First-principles data

[PET-OMat-S (machine-learned potential)] tetragonal Cu₃O₄Sr in #123, neutral antisite copper on the strontium sublattice (Cu_Sr), 32-atom cell, from the pure elements: E_f = 5.99 eV
[HSE06+D3(BJ)] hexagonal GaInSTe in #187, substitutional iodine impurity at the tellurium site (I_Te), 1 in 8: theoretical widest gap in the density of states around EF = 0.633 eV, theoretical energy gap between occupied and unoccupied states = 0.000 eV
[r2SCAN+SOC] tetragonal Ag₃Cu in #129, (100) slab, 4.3 Å film (remark: doubtful: it includes the strain energy of another functional's geometry): γ_surf = 1.20 J m⁻²
[HISS] Sc4C2Bi in R-3m: DOS near EF (about ±0.4 eV) = 0.402 states/eV per atom
[SevenNet-l3i5 (machine-learned potential)] trigonal BaCaGa₂Pt₂ in #164: G_Hill = 14.26 GPa, Young's modulus (Voigt–Reuss–Hill average) = 39.49 GPa, C11 = 98.77 GPa, C12 = 63.25 GPa, C13 = 48.79 GPa, C33 = 50.68 GPa
[GGA-PBEsol] tetragonal Cu₄P₂Sc in #136, neutral vacant phosphorus site (Va_P), 28-atom cell: DOS near EF (about ±0.4 eV) = 0.320 states/eV per atom
[HSE] hexagonal CoCuP₂Sr₂ in #187 (remark: doubtful: the run may have ended in a false, metastable or unconverged electronic or spin state): DOS near EF (about ±0.2 eV) = 0.209 states/eV per atom, electron spin polarization in an energy window around EF = -72.78 %, maximum site-projected spin moment = 1.942 Bohr magnetons
[GGA-PBEsol] monoclinic Ag₂Al₂S₃Se in #5, substitutional sodium impurity at the silver site (Na_Ag), 1 in 8: theoretical widest gap in the density of states around EF = 1.745 eV, theoretical energy gap between occupied and unoccupied states = 1.745 eV
[HSEsol+SOC] CoPtB2 in C2/m: theoretical E_gap = 0.00 eV
[GGA-PBEsol] monoclinic Ac₂As₃Li₆P in #8 (remark: doubtful): CBM effective mass = 0.25 m₀
[DFT-LDA] hexagonal AuLaSi in #194, substitutional copper impurity at the gold site (Cu_Au), 25% Cu: DOS near EF (about ±0.4 eV) = 0.613 states/eV per atom
[r²SCAN] Ir2CoGa4 in R-3m, neutral Co-on-Ga antisite (13-fold site), 28-atom cell: DOS near EF (about ±0.4 eV) = 0.432 states/eV per atom, electron spin polarization in an energy window around EF = -36.77 %, net spin magnetisation per cell = 7.337 Bohr magnetons, maximum site-projected spin moment = 2.117 Bohr magnetons
[HSE06+D3(BJ)] trigonal SSe₇Ta₂Zr₂ in #156, far pair (remark: doubtful: it includes the strain energy of another functional's geometry): binding energy Eb of the defect pair (negative for attraction) = -0.154 eV
[PBEsol+SOC] MnGaAl2 in I4/mmm, (100) surface, 3.7 Å film: DOS near EF (about ±0.2 eV) = 0.781 states/eV per atom, maximum site-projected spin moment = 1.375 Bohr magnetons, maximum on-site orbital magnetic moment (absolute value) = 0.040 Bohr magnetons
[HSE] trigonal As₆Cu₆Hf₂Zr in #162: theoretical E_gap = 0.00 eV
[N12-SX] Bi2S2Se in Immm, (010) surface, 8.3 Å film: theoretical smallest direct gap = 1.414 eV
[TM] AgCu2I4 in I-4, Te substituting for I, 1 in 20 (remark: doubtful: it includes the strain energy of another functional's geometry): substitution energy = 1.12 eV
[vdW-DF3-opt2] orthorhombic germanium disulfide (GeS₂) in #43, (010) slab, 20.7 Å film: theoretical smallest direct gap = 1.550 eV
[r²SCAN] cubic MnMoV₂ in #216, (110) slab, 8.3 Å film: mean nearest-neighbor separation = 2.466 Å, vertical distance between the film's topmost and bottommost nuclei = 6.310 Å, shortest interatomic contact = 2.369 Å
[GGA-PBEsol] AgAlO2 in I-42d, (110) surface, 8.7 Å film: γ_surf = 1.37 J m⁻²
[r²SCAN] orthorhombic AgW in #67, (100) slab, 9.4 Å film: γ_surf = 1.97 J m⁻²
[HSE] hexagonal trivanadium tetrasulfide (V₃S₄) in #176, substitutional bromine impurity at the sulfur site (Br_S) (4-fold site), 1 in 16: DOS near EF (about ±0.4 eV) = 0.212 states/eV per atom
[TM] trigonal Cd₂S₃Se₃Zn₄ in #156, neutral vacant sulfur site (Va_S) (site 3 of 3), 48-atom cell, from the pure elements (remark: doubtful: it includes the strain energy of another functional's geometry): E_f = 3.72 eV
[r²SCAN] rhombohedral BaIrNiZn in #160, (112̄0) slab, 6.4 Å film (remark: doubtful: the cells may differ in a second way, such as a distortion that only some of them made, so their differences needn't come from the stated change): WF = 3.24 eV
[HSEsol] trigonal GaLiO₆Pb₂ in #162, (101̄0) slab, 4.7 Å film: theoretical smallest direct gap = 1.547 eV
[GGA-PBEsol] BiGaSb₂Se₆, 2D form: VBM depth below vacuum = 5.31 eV
[r²SCAN] LaNbO4 in P2/c, (010) surface, 11.3 Å film: γ_surf = 1.10 J m⁻²
[GGA-PBEsol] monoclinic InS₂Y₄ in #11, neutral sulfur self-interstitial (Sᵢ), 28-atom cell, from the pure elements: E_f = -1.99 eV
[optB88-vdW] cubic Al₂BRh₆ in #225, substitutional tin impurity at the aluminum site (Sn_Al), 1 in 8: DOS near EF (about ±0.4 eV) = 0.735 states/eV per atom
[PET-OMat-S (machine-learned potential)] hcp nickel in #194, aluminum at a substitutional site (Al_Ni), 1 in 36: substitution energy = -1.64 eV
[vdW-DF3-opt2] cubic MoV in #227, neutral vacant vanadium site (Va_V), 32-atom cell: DOS near EF (about ±0.4 eV) = 0.943 states/eV per atom
[r²SCAN] Au₃Mn, (0001)-cut slab, about 9 Å thick, with Pd for the outermost Au: total magnetic moment per atom = 1.17 μB/atom